{"formula": "aluminum-doped 4H-SiC with a doping concentration of 10^17.8 cm⁻³, annealed at 1200 °C after growth at 1500 °C, an anion share of 1 and a hydrogen pressure of 10^−1 bar", "xc": "VASP (PBEsol)", "remark": "hydrogen from H2 or its compound with the anion, whichever gives it the lower chemical potential; an upper limit", "common logarithm of the compensating charge per cubic centimetre": 12}
{"formula": "PON", "sg": "No. 119", "xc": "r2SCAN", "volume [Å3/atom]": 13.5}
{"formula": "NbTaCsSe4", "sg": "No. 25", "case": "(010) facet", "xc": "r2SCAN", "surface energy σ [J/m^2]": 0.28}
{"formula": "RuAl with 2.8% Pt for Ru", "xc": "VASP (PBEsol), unrelaxed", "γ_APB (glide plane) [mJ/m²]": 1103, "anti-phase boundary (APB) energy on the cross-slip plane [mJ/m²]": 1423, "relative lattice constant change Δa/a due to the solute [%]": 0.0680}